First-principles data

HISS gives an O vacancy with added NH near the interface of amorphous La2O3 on amorphous SiO2 (at a depth of 0.5 Å in amorphous La2O3 from interface 1) (remark: one site in one model; shallow levels aren't counted; the passivant doesn't stay bonded at the defect; includes a wider rearrangement of the stack; a more oxidized form may be more stable; its depth differs with its charge) a q(EF = E_VBM), a-La2O3 of 6 e and a stable charge q with the Fermi energy at the amorphous La2O3 conduction-band edge of -2 e.